Calculated properties

Within r2SCAN+rVV10, beryllium arsenide (Be₃As₂) (I4̄2d) is found to have a density of 4.01 g cm⁻³, an energy relative to the most stable decomposition products of 13 meV per atom and an energy of cohesion of 3.73 eV atom⁻¹.
inverse spinel nickel aluminum oxide (P4₁22) was studied in r²SCAN, where its mean atomic volume equals 9.2 Å³ per atom.
Within HSE06, TiCaN₂ (Pmmn) is found to have a calculated Eg of 1.84 eV.
LaLuMgAl (F-43m) was studied in r²SCAN, where its calculated Eg equals 0.00 eV.
Within r2SCAN+rVV10, WNbS₅ (P1) is found to have a largest local moment of 0.60 μ_B, a net magnetization of 0.00 T and an energy change from FM to the most stable non-FM ordering of -1 meV per magnetic atom.
Within r²SCAN, Fe₄YCaSi₄ (P4/mmm) is found to have a density of 4.93 g cm⁻³, an energy relative to the most stable decomposition products of 19 meV per atom, an energy of cohesion of 4.82 eV atom⁻¹ and a density of states at the Fermi energy of 0.41 per eV per atom.
CuIn2Ge2N5 (Cmc21) was studied in r²SCAN, where its density equals 6.59 g cm⁻³, its energy relative to the most stable decomposition products equals 70 meV per atom, its energy of cohesion equals 4.09 eV atom⁻¹ and its density of states at the Fermi energy equals 0.05 per eV per atom.
Within r2SCAN+U, TiNb2O3 (P4/mmm) is found to have a bulk modulus B0 of 249 GPa.
MoWSi₄ (P4/mmm) was studied in HSE06, where its calculated Eg equals 0.00 eV.
The (211) facet of tetragonal pentavanadium trisilicide was studied in r²SCAN, where its workfunction equals 4.50 eV.
Within r²SCAN, CaNb4Pd2 (P1) is found to have a formation enthalpy of -0.27 eV atom⁻¹.
Within r2SCAN+U, NiFe2SiO6 (Cmcm) is found to have a density of 4.80 g cm⁻³.
Within HSE06+D3, Zn₄MgTe₄Se (R3m) is found to have a calculated smallest direct gap of 2.44 eV, a density of 5.35 g cm⁻³ and an energy relative to the most stable decomposition products of 30 meV per atom.
Within r²SCAN, ScMgCeN₃ (Imm2) is found to have a formation enthalpy of -1.56 eV atom⁻¹.
Within r2SCAN+rVV10, HfMoO5 (Pbcm) is found to have a density of 6.71 g cm⁻³, an energy relative to the most stable decomposition products of 107 meV per atom and an energy of cohesion of 6.60 eV atom⁻¹.
Rh₃La₃Sb₄ (I4̄3d) was studied in r²SCAN, where its formation enthalpy equals -1.01 eV atom⁻¹.
Within r²SCAN, Cs₃SiSe₃ (C2/m) is found to have a formation enthalpy of -1.25 eV atom⁻¹.
The (101) facet of epsilon1-copper germanide (Pmmn) was studied in r²SCAN, where its surface energy equals 1.11 J m-2.
Within HSE06, Ba2SrTi2S6 (I4/mmm) is found to have a formation enthalpy of -1.97 eV atom⁻¹.
Within r²SCAN, TiZr₂N₂ (C2/m) is found to have an Allen-Dynes logarithmic average frequency ωln calculated with the r2SCAN functional of 30.7 meV, a λL (clean limit, r2SCAN) of 69 nm, an intrinsic coherence length ξ0 from r²SCAN of 3310 nm and a λ⟨ω²⟩ (r2SCAN) of 536 meV².
Within r2SCAN+U+rVV10, W₂TiO₇ (P2₁/c) is found to have a calculated Eg of 0.81 eV.
Within r²SCAN, pyrochlore yttrium hafnate (Fd3̄m) is found to have a bulk modulus B0 of 182 GPa.
Within r²SCAN, CoFe₇Zr₄ (P3̄m1) is found to have a largest local moment of 2.68 μ_B, a net magnetization of 0.95 T, a magnitude of the spin polarisation of the Fermi-level density of states of 24 % and an energy change from FM to the most stable non-FM ordering of 64 meV per magnetic atom.
Within r²SCAN, Fe6Zn (P4/nmm) is found to have a formation enthalpy of 0.01 eV atom⁻¹.